Cu2CdSnS2Te2 (space group Fmm2), P = 0.5 GPa by r2SCAN → distance from Sn to its farthest first-shell neighbor 2.739 Å, relative volume change -0.851 %
Sb2SnSe5 (space group P1), -1.6% biaxial strain in the (001) plane by r2SCAN+D3(BJ) → distance from Sn to its farthest first-shell neighbor 2.564 Å, lattice strain Δd/d0 of the (001) planes 1.198 %